DFT results

Q: What does r2SCANh give for Ba8In8O19 (barium indium oxide) (No. 8)?
A: The density is 6.39 g/cm³ and the energy above competing phases is 15 meV/atom.

Task: estimate the optB86b-vdW result for Ti3Mn intermetallic (No. 225).
Answer: density 5.55 g/cm³, energy above competing phases 155 meV/atom and states at Fermi level 1.55 per eV per atom

Task: estimate the r2SCAN+U+rVV10 result for Mn3(SeO3)4 (No. 2).
Answer: density 4.22 g/cm³ and energy above competing phases 42 meV/atom

Measurements on ZnAl2S4 (Fd-3m) find a density of 3.3 g/cm³ (spinel).
Task: estimate the r2SCAN+rVV10 result for zinc aluminum sulfide (No. 227).
Answer: density 3.30 g/cm³, energy above competing phases -39 meV/atom and cohesive energy 4.29 eV/atom

Q: What does r2SCAN+rVV10 give for SnTeS (No. 14)?
A: The density is 4.72 g/cm³, the energy above competing phases is 89 meV/atom and the cohesive energy is 3.29 eV/atom.

Task: estimate the DFT-r2SCAN result for La5Si3N9 (No. 64).
Answer: density 6.14 g/cm³, energy above competing phases -56 meV/atom and cohesive energy 6.10 eV/atom

Task: estimate the DFT-r2SCAN result for Ga2GeSe (No. 122).
Answer: density 5.09 g/cm³, energy above competing phases -6 meV/atom and cohesive energy 3.37 eV/atom

Task: estimate the DFT-r2SCAN result for Tm5Rh4Ge10 (P4/mbm).
Answer: density 9.35 g/cm³, energy above competing phases -7 meV/atom and states at Fermi level 0.34 per eV per atom

Q: What does DFT-r2SCAN give for RbAlTi3O8 (rubidium aluminum titanium oxide) (No. 8)?
A: The density is 4.28 g/cm³, the energy above competing phases is 21 meV/atom and the cohesive energy is 6.35 eV/atom.

Q: What does r2SCAN+rVV10 give for SrSn3Te4 (strontium tin telluride) (No. 221)?
A: The density is 5.95 g/cm³ and the cohesive energy is 3.49 eV/atom.

Task: estimate the DFT-r2SCAN result for Li4GaSbO6 (No. 5).
Answer: density 4.76 g/cm³, energy above competing phases -8 meV/atom and cohesive energy 4.47 eV/atom

Q: What does DFT-r2SCAN give for Pa3Ge (protactinium germanide) (No. 221)?
A: The density is 14.19 g/cm³, the energy above competing phases is 21 meV/atom, the cohesive energy is 6.07 eV/atom and the states at Fermi level is 1.87 per eV per atom.

Task: estimate the DFT-r2SCAN result for Hf2TaB6 (hafnium tantalum boride) (No. 191).
Answer: density 11.60 g/cm³, energy above competing phases 15 meV/atom, cohesive energy 7.37 eV/atom and states at Fermi level 0.19 per eV per atom

When FeAl2O4 (Fd-3m) is measured, the density is 4.258 g/cm³ (hercynite, 298 K, X-ray cell volume).
Q: What does DFT-r2SCAN give for FeAl2O4 (Fd-3m)?
A: The density is 4.29 g/cm³, the energy above competing phases is 49 meV/atom and the cohesive energy is 6.04 eV/atom.

Q: What does DFT-r2SCAN give for Mg2In2S5 (magnesium indium sulfide) (No. 164)?
A: The density is 3.55 g/cm³, the energy above competing phases is 33 meV/atom and the cohesive energy is 3.71 eV/atom.

Task: estimate the DFT-r2SCAN result for yttrium digermanate (No. 11).
Answer: density 4.79 g/cm³, energy above competing phases 43 meV/atom and cohesive energy 6.07 eV/atom

Q: What does rev-vdW-DF2 give for Y2N (yttrium nitride) (No. 166)?
A: The density is 5.15 g/cm³, the energy above competing phases is 61 meV/atom and the states at Fermi level is 0.71 per eV per atom.

Task: estimate the DFT-r2SCAN result for SrAg4Si2 (strontium silver silicide) (No. 65).
Answer: density 7.04 g/cm³, energy above competing phases 35 meV/atom, cohesive energy 3.42 eV/atom and states at Fermi level 0.34 per eV per atom

Q: What does DFT-r2SCAN give for Ba4Zn3Ga5 intermetallic (No. 187)?
A: The density is 5.28 g/cm³, the energy above competing phases is 30 meV/atom, the cohesive energy is 2.66 eV/atom and the states at Fermi level is 0.53 per eV per atom.

Q: What does r2SCAN+rVV10 give for Sc3GeC (No. 221)?
A: The density is 4.21 g/cm³, the energy above competing phases is -52 meV/atom, the cohesive energy is 5.75 eV/atom and the states at Fermi level is 0.46 per eV per atom.

Q: What does DFT-r2SCAN give for Zn3Al2Te6 (zinc aluminum telluride) (No. 5)?
A: The density is 5.09 g/cm³, the energy above competing phases is 10 meV/atom and the cohesive energy is 2.85 eV/atom.

Experimentally, Sn (phase not stated) has a density of 7.3 g/cm³ (293 K, higher of two allotrope values). Experimentally, Sn (β, I41/amd) has a cohesive energy of 302.1 kJ/mol (atomisation enthalpy at 298 K).
Q: What does DFT-r2SCAN give for bct elemental tin (No. 139)?
A: The density is 7.22 g/cm³, the energy above competing phases is 234 meV/atom, the cohesive energy is 2.99 eV/atom and the states at Fermi level is 0.50 per eV per atom.

Task: estimate the r2SCAN+rVV10 result for PbBi2O5 (Pnma).
Answer: density 9.30 g/cm³, energy above competing phases 77 meV/atom and cohesive energy 3.97 eV/atom

As measured, W0.50Ta0.50Se2 (alloy, CdCl2 type, R-3m) has a density of 8.999 g/cm³ (powder, X-ray density).
Task: estimate the rev-vdW-DF2 result for TaWSe4 (tantalum tungsten selenide) (No. 187).
Answer: density 8.86 g/cm³, energy above competing phases 17 meV/atom and states at Fermi level 0.47 per eV per atom

Q: What does DFT-r2SCAN give for Y2Co2O7 (yttrium cobalt oxide) (No. 227)?
A: The density is 5.72 g/cm³, the energy above competing phases is 17 meV/atom and the cohesive energy is 5.77 eV/atom.

Q: What does DFT-r2SCAN give for Ti5MoZn4 intermetallic (No. 123)?
A: The density is 6.36 g/cm³, the energy above competing phases is 20 meV/atom, the cohesive energy is 3.71 eV/atom and the states at Fermi level is 0.55 per eV per atom.

Task: estimate the DFT-r2SCAN result for Li4Th3Si4 (Immm).
Answer: density 6.42 g/cm³, energy above competing phases -15 meV/atom, cohesive energy 4.44 eV/atom and states at Fermi level 0.36 per eV per atom

Task: estimate the DFT-r2SCAN result for NaAg3O2 (sodium silver oxide) (No. 72).
Answer: density 6.62 g/cm³, energy above competing phases -25 meV/atom and cohesive energy 3.13 eV/atom

When Zr3Al3C5 (P63/mmc) is measured, the density is 5.02 g/cm³ (ceramic).
Q: What does DFT-PBEsol give for Zr3Al3C5 (zirconium aluminum carbide) (No. 194)?
A: The density is 5.21 g/cm³, the energy above competing phases is -3 meV/atom and the states at Fermi level is 0.09 per eV per atom.

When CdSnP2 (I-42d) is measured, the density is 4.853 g/cm³ (chalcopyrite, X-ray).
Q: What does r2SCAN+rVV10 give for chalcopyrite CdSnP2 (I-42d)?
A: The density is 4.82 g/cm³, the energy above competing phases is -31 meV/atom and the cohesive energy is 3.14 eV/atom.

Experiment gives Al4SiC4 (hexagonal, P63mc) a density of 3.03 g/cm³.
Q: What does r2SCAN+rVV10 give for Al4SiC4 (No. 62)?
A: The density is 3.05 g/cm³, the energy above competing phases is 33 meV/atom and the cohesive energy is 5.84 eV/atom.

Task: estimate the r2SCAN+rVV10 result for CaGa2Te4 (Cccm).
Answer: density 5.26 g/cm³, energy above competing phases 22 meV/atom and cohesive energy 3.42 eV/atom